Calculated properties

## NpOCl4 (I4/m), at 300 K
r2SCAN+rVV10 results
lattice thermal conductivity within one 100 nm grain (a): 0.55 W/(m K)
lattice thermal conductivity within one 100 nm grain (b): 0.55 W/(m K)
lattice thermal conductivity within one 100 nm grain (c): 4.2 W/(m K)

## FeCaO2Cl (C2/m), at 300 K
r2SCAN+U results
lattice thermal conductivity within one 100 nm grain (a): 3.8 W/(m K)
lattice thermal conductivity within one 100 nm grain (b): 5.5 W/(m K)
lattice thermal conductivity within one 100 nm grain (c): 1.8 W/(m K)

## Sr2OCN2 (R-3m), at 300 K
r²SCAN results
lattice thermal conductivity within one 100 nm grain (a): 3.2 W/(m K)
lattice thermal conductivity within one 100 nm grain (b): 3.2 W/(m K)
lattice thermal conductivity within one 100 nm grain (c): 3.6 W/(m K)

## La2Te4O11 (C2/c), at 600 K
r²SCAN results
lattice thermal conductivity within one 100 nm grain (a): 1.3 W/(m K)
lattice thermal conductivity within one 100 nm grain (b): 0.92 W/(m K)
lattice thermal conductivity within one 100 nm grain (c): 0.98 W/(m K)

## SiTeS (P2_1/c), at 600 K
r2SCAN+rVV10 results
lattice thermal conductivity within one 100 nm grain (a): 0.44 W/(m K)
lattice thermal conductivity within one 100 nm grain (b): 0.74 W/(m K)
lattice thermal conductivity within one 100 nm grain (c): 1.3 W/(m K)

## SrVMoO6 (P1), at 600 K
r2SCAN+U results
lattice thermal conductivity within one 100 nm grain (a): 2.1 W/(m K)
lattice thermal conductivity within one 100 nm grain (b): 2.0 W/(m K)
lattice thermal conductivity within one 100 nm grain (c): 1.0 W/(m K)

## ZnCd2Te3 (Cc), at 300 K
r2SCAN+rVV10 results
lattice thermal conductivity within one 100 nm grain (a): 1.9 W/(m K)
lattice thermal conductivity within one 100 nm grain (b): 1.8 W/(m K)
lattice thermal conductivity within one 100 nm grain (c): 1.8 W/(m K)

## TiFe2Ba3O9 (P6_3mc), at 600 K
r2SCAN+U results
lattice thermal conductivity within one 100 nm grain (a): 1.7 W/(m K)
lattice thermal conductivity within one 100 nm grain (b): 1.7 W/(m K)
lattice thermal conductivity within one 100 nm grain (c): 2.0 W/(m K)

## AgNa2As (Cmcm), at 300 K
r²SCAN results
lattice thermal conductivity within one 100 nm grain (a): 0.86 W/(m K)
lattice thermal conductivity within one 100 nm grain (b): 0.98 W/(m K)
lattice thermal conductivity within one 100 nm grain (c): 1.6 W/(m K)

## Be2Zn2K2Si3O11 (Imma), at 600 K
r²SCAN results
lattice thermal conductivity within one 100 nm grain (a): 1.9 W/(m K)
lattice thermal conductivity within one 100 nm grain (b): 1.7 W/(m K)
lattice thermal conductivity within one 100 nm grain (c): 1.2 W/(m K)

## ordered Mg0.5Hg0.5O (R-3m), at 600 K
r²SCAN results
lattice thermal conductivity within one 100 nm grain (a): 6.9 W/(m K)
lattice thermal conductivity within one 100 nm grain (b): 6.9 W/(m K)
lattice thermal conductivity within one 100 nm grain (c): 8.9 W/(m K)

## Gd2WO6 (P2/c), at 600 K
r²SCAN results
lattice thermal conductivity within one 100 nm grain (a): 1.9 W/(m K)
lattice thermal conductivity within one 100 nm grain (b): 2.2 W/(m K)
lattice thermal conductivity within one 100 nm grain (c): 1.9 W/(m K)

## Mn3Sr2O8 (C2/m), at 300 K
r2SCAN+U results
lattice thermal conductivity within one 100 nm grain (a): 5.6 W/(m K)
lattice thermal conductivity within one 100 nm grain (b): 6.6 W/(m K)
lattice thermal conductivity within one 100 nm grain (c): 7.9 W/(m K)

## AlGaCoO4 (P4_1), at 300 K
r2SCAN+U results
lattice thermal conductivity within one 100 nm grain (a): 9.4 W/(m K)
lattice thermal conductivity within one 100 nm grain (b): 9.4 W/(m K)
lattice thermal conductivity within one 100 nm grain (c): 9.9 W/(m K)

## ZrSe2S (P2_1/m), at 300 K
r2SCAN+rVV10 results
lattice thermal conductivity within one 100 nm grain (a): 2.7 W/(m K)
lattice thermal conductivity within one 100 nm grain (b): 4.3 W/(m K)
lattice thermal conductivity within one 100 nm grain (c): 0.43 W/(m K)

## rhodium(III) fluoride (R-3c), at 600 K
r²SCAN results
lattice thermal conductivity within one 100 nm grain (a): 7.2 W/(m K)
lattice thermal conductivity within one 100 nm grain (b): 7.2 W/(m K)
lattice thermal conductivity within one 100 nm grain (c): 11 W/(m K)

## Sr3InRhO6 (R-3c), at 300 K
r²SCAN results
lattice thermal conductivity within one 100 nm grain (a): 3.1 W/(m K)
lattice thermal conductivity within one 100 nm grain (b): 3.1 W/(m K)
lattice thermal conductivity within one 100 nm grain (c): 5.8 W/(m K)

## MgMn2P2O8 (P-1), at 600 K
r2SCAN+U results
lattice thermal conductivity within one 100 nm grain (a): 2.1 W/(m K)
lattice thermal conductivity within one 100 nm grain (b): 2.1 W/(m K)
lattice thermal conductivity within one 100 nm grain (c): 1.9 W/(m K)

## VPdCaO5 (P-1), at 600 K
r²SCAN results
lattice thermal conductivity within one 100 nm grain (a): 1.6 W/(m K)
lattice thermal conductivity within one 100 nm grain (b): 1.5 W/(m K)
lattice thermal conductivity within one 100 nm grain (c): 2.1 W/(m K)

## ordered CaTe0.8Se0.2 (Immm), at 600 K
r2SCAN+rVV10 results
lattice thermal conductivity within one 100 nm grain (a): 2.2 W/(m K)
lattice thermal conductivity within one 100 nm grain (b): 2.6 W/(m K)
lattice thermal conductivity within one 100 nm grain (c): 1.7 W/(m K)

## AgYBaSe3 (Cmcm), at 300 K
r2SCAN+rVV10 results
lattice thermal conductivity within one 100 nm grain (a): 2.0 W/(m K)
lattice thermal conductivity within one 100 nm grain (b): 0.85 W/(m K)
lattice thermal conductivity within one 100 nm grain (c): 1.3 W/(m K)

## AlGaZnSe4 (I-4), at 600 K
r²SCAN results
lattice thermal conductivity within one 100 nm grain (a): 2.9 W/(m K)
lattice thermal conductivity within one 100 nm grain (b): 2.9 W/(m K)
lattice thermal conductivity within one 100 nm grain (c): 2.3 W/(m K)

## Ba4PdP2 (I-42d), at 300 K
r2SCAN+rVV10 results
lattice thermal conductivity within one 100 nm grain (a): 0.92 W/(m K)
lattice thermal conductivity within one 100 nm grain (b): 0.92 W/(m K)
lattice thermal conductivity within one 100 nm grain (c): 1.1 W/(m K)

## LaSeF (P63/mmc), at 300 K
r²SCAN results
lattice thermal conductivity within one 100 nm grain (a): 4.2 W/(m K)
lattice thermal conductivity within one 100 nm grain (b): 4.2 W/(m K)
lattice thermal conductivity within one 100 nm grain (c): 3.8 W/(m K)